With SCAN, we obtain for Al1 Ca1 Cu2 (P6_3/mmc, no. 194) an average DOS within approximately ±0.2 eV of the Fermi level of 0.410 states/eV per atom.

Calculations on B1 YSe (-1.6% [001] uniaxial strain) with GGA-PBEsol yield an average DOS within approximately ±0.2 eV of the Fermi level of 0.476 states/eV per atom, a mean Fermi velocity ⟨vF⟩ of 8.626 10⁵ m/s, an energy difference ΔE with respect to the unstrained lattice of 4.185 meV per atom and a uniaxial stress σ (positive in tension) of -3.662 GPa.